First-principles data

Q: What does BLYP give for V2CO (P-6m2) (remark: doubtful)?
A: The electronic DOS in a window of about ±0.2 eV centered on the Fermi energy is 0.171 states/eV per atom.

Task: estimate the DFT (LDA) result for Fe2PtNi (R-3m).
Answer: electronic DOS in a window of about ±0.2 eV centered on the Fermi energy 0.881 states/eV per atom, Fermi-surface average of v_F 3.542 10⁵ m/s, spin polarisation near the Fermi level -57.43 % and largest on-site spin moment 2.668 μ_B

Q: What does DFT (PBEsol) give for Nb3ZrCN3 (Pm) ((001) biaxial strain, ε = -1.2%)?
A: The electronic DOS in a window of about ±0.2 eV centered on the Fermi energy is 0.352 states/eV per atom, the ΔE vs. the undeformed cell is 6.767 meV/atom and the mean in-plane stress σ_∥ (positive = tensile) is -8.285 GPa.

Task: estimate the DFT (PBEsol) result for TaVS5 (Amm2).
Answer: electronic DOS in a window of about ±0.2 eV centered on the Fermi energy 0.549 states/eV per atom, spin polarisation near the Fermi level 32.45 % and largest on-site spin moment 0.765 μ_B

Q: What does DFT (PBE) give for AlC2 (P6/mmm) (keeping the AlB2 lattice)?
A: The electronic DOS in a window of about ±0.2 eV centered on the Fermi energy is 0.436 states/eV per atom, the Fermi-surface average of v_F is 8.329 10⁵ m/s, the intraband plasma frequency ω_p (isotropic average) is 11.74 eV, the free-carrier plasma energy in the ab plane is 13.04 eV, the c-axis Drude plasma frequency is 8.562 eV and the ⟨ρλ⟩ (orientational average) is 3.857 10⁻¹⁶ Ω m².

Task: estimate the DFT (PBE) result for Ga2SbCl (P-6m2).
Answer: electronic DOS in a window of about ±0.2 eV centered on the Fermi energy 0.238 states/eV per atom

Q: What does DFT (PBE) give for LaPd2Ge2 (I4/mmm)?
A: The electronic DOS in a window of about ±0.2 eV centered on the Fermi energy is 0.549 states/eV per atom.

Q: What does DFT (PBE) give for Pt3Ni3GeSi2 (I-4m2) (+1.5% biaxial strain in the (001) plane, other dimensions held)?
A: The electronic DOS in a window of about ±0.2 eV centered on the Fermi energy is 0.349 states/eV per atom, the ΔE vs. the undeformed cell is 7.987 meV/atom and the mean in-plane stress σ_∥ (positive = tensile) is 5.467 GPa.

Q: What does rev-vdW-DF2 give for 1T-tungsten disulfide (P-3m1) (at p = 0.5 GPa)?
A: The electronic DOS in a window of about ±0.2 eV centered on the Fermi energy is 0.377 states/eV per atom, the Fermi-surface average of v_F is 4.461 10⁵ m/s and the relative enthalpy ΔH vs. the R3m polymorph is 289.3 meV/atom.

Q: What does DFT (PBEsol) give for Mn2AlSb (P2_1)?
A: The electronic DOS in a window of about ±0.2 eV centered on the Fermi energy is 0.529 states/eV per atom, the spin polarisation near the Fermi level is -38.88 % and the largest on-site spin moment is 2.417 μ_B.

Q: What does DFT (r2SCAN) give for WMoCo6 (P4/mmm)?
A: The electronic DOS in a window of about ±0.2 eV centered on the Fermi energy is 0.402 states/eV per atom, the spin polarisation near the Fermi level is -13.98 % and the largest on-site spin moment is 0.477 μ_B.

Q: What does GFN1-xTB (tight binding) give for B5N4P (R3m) ((0001) biaxial strain, ε = -3%)?
A: The electronic DOS in a window of about ±0.2 eV centered on the Fermi energy is 0.068 states/eV per atom, the ΔE vs. the undeformed cell is 31.39 meV/atom and the mean in-plane stress σ_∥ (positive = tensile) is -23.91 GPa.